r2SCAN predicts that C_O near the a-SiO₂/a-InGaZnO₄ interface (2.5 angstroms inside the InGaZnO₄ (amorphous) from interface 2) (remark: one site in one model; one charge is only metastable; the glass itself may hold the carrier; includes a wider rearrangement of the stack; its depth differs with its charge; the same calculation in HSE06 missed its lab check) has a transition level above valence band of amorphous InGaZnO4 (0/-1) of 1.72 eV.
TASK predicts that In on Hf's site near the interface of amorphous HfO2 on amorphous InGaZnO4 (0.4 Å into the amorphous HfO2 from interface 1, at a site bonded to 6 O) (remark: one site in one model; includes a wider rearrangement of the stack; involves a charge at which the stack's own anions bond to each other; not converged with the cell's size; the same calculation in HSE06 missed its lab check) has a transition level above valence band of amorphous InGaZnO4 (+1/-1) of 0.72 eV.
HSE06 predicts that N on O's site near the interface of amorphous Al2O3 on amorphous InGaZnO4 (0.6 Å into the amorphous InGaZnO4 from interface 2) (remark: one site in one model; the glass itself may hold the carrier; this method missed its lab check) has a transition level above valence band of amorphous InGaZnO4 (+1/0) of 2.15 eV and a transition level above valence band of amorphous InGaZnO4 (0/-1) of 2.26 eV.